Computed values

the gas-phase dissociation SeH(SiH3) → SeH + SiH3; B2GP-PLYP-D3(BJ)//ωB97X-D3(BJ) (remark: not checked against measurements); bond dissociation energy at 0 K 3.18 eV
hexagonal WC (No. 187), Na<sub>W</sub> center, rich limits set by the pure elements or spontaneous vacancies, ignoring other compounds; PBEsol on r²SCAN geometries (remark: not checked against measurements; may not be converged with the cell's size); solution energy (W-rich, Na from bulk Na) 6.70 eV; solution energy (C-rich, Na from bulk Na) 6.21 eV
bare Cu(100), ordered monolayer of the sulfonic acid C12H26O3S (R-SO3H → RSO3* + ½ H2, R = dodecyl), 4.51 molecules per nm², 2 per cell; rev-vdW-DF2; number of gauche bonds in the tails 0 per cell; mean number of bonds to the surface 3 per molecule; mean bond length from the molecule's O to the surface's Cu 2.11 Å
alpha-Al<sub>2</sub>O<sub>3</sub> (No. 167), F<sub>O</sub>–Ga<sub>Al</sub> complex, charge -1, atom: Al with 5 O at 1.81 to 1.99 Å and 1 F at 1.90 Å, 1.9 Å from the defect; HSE06 ΔSCF on r²SCAN geometries (remark: such values missed their lab check, which had only other elements); core-level Al 2p binding-energy shift (relative to the perfect crystal) 0.11 eV
c-Si, Au<sub>Si</sub>–Te<sub>Si</sub> complex, net spin 1 μB at charge 0 and 0 μB at charge -1; HISS (remark: such values missed their lab check); emission width at 0 K (electron capture at charge 0) 0.11 eV; emission width at 0 K (hole capture at charge -1) 0.12 eV
cubic C (No. 227), slip by 1/6[11-2] on (111), in the glide set, under 3% tensile strain along the plane's normal, counting the work against that constant stress; PBEsol on r²SCAN geometries (remark: not checked against measurements); unstable stacking fault energy (relaxed only along the normal) 5309 mJ/m²; fault energy after the whole slip (relaxed only along the normal) 76.6 mJ/m²
the aqueous equilibrium [YF2(H2O)6]⁺ + F⁻ ⇌ [YF3(H2O)4] + 2 H2O; ωB97M-V/SMD//B3LYP-D4 with no outer waters (remark: this method missed its lab check; the method's mean absolute error on like measurements is 8.1 log units); log10 of the binding constant at 25 °C 14.8; standard Gibbs energy of reaction at 25 °C -84.3 kJ/mol
amorphous InGaZnO<sub>4</sub> cooled from the melt at 3 K/ps, O atom (bonded to 1 In, 1 Ga and 1 Zn; 3.39 Å from the defect) at interstitial H (charge +1; as a hydroxyl; nearest metals Ga at 2.3 Å, In at 2.5 Å, In at 2.8 Å, In at 3.1 Å and Zn at 3.2 Å); HSE06 on r²SCAN geometries (remark: such values missed their lab check; a learned potential made the glass); quadrupole coupling C_Q of ¹⁷O -4.90 MHz